Compound, Space group, Method, Remark, Mixing enthalpy with respect to Pm-3m BaZrO3 and Pm-3m BaTiO3 [meV atom⁻¹]
Ba2ZrTiO6, Fm-3m, r²SCAN, doubtful: the cell and its end members may not have kept one structure, -3.533